BeTe in F-43m, (110) surface, 5.9 Å film | DFT (PBE) | IP 5.40 eV
Au3PS3 in R3c | DFT (PBEsol) | ⟨ε∞⟩ 10.51 | long-wavelength index of refraction (isotropic average) 3.242
ordered BeSe₀.₇₅S₀.₂₅ in No. 215 | GW (G0W0@PBEsol) | calculated band gap 3.63 eV
SiSSe in No. 156, 2D slab, 1 layer | hybrid DFT (HSE06) | calculated min. direct gap 2.249 eV